Calculated properties

crystal & space group & system & functional & remark & defect formation enthalpy ΔH$_f$ [eV] \\
\hline
ordered InGaS$_{1.5}$Se$_{1.5}$ & C2, No. 5 & neutral missing selenium atom (site 1 of 2), 30-atom cell, chemical potentials of the pure elements & DFT-PBEsol & - & 2.22 \\
Cu$_6$SnO$_8$ & Fm-3m, No. 225 & neutral tin interstitial, 30-atom cell, chemical potentials of the pure elements & r2SCAN+SOC & doubtful: it includes the strain energy of another functional's geometry & 1.20 \\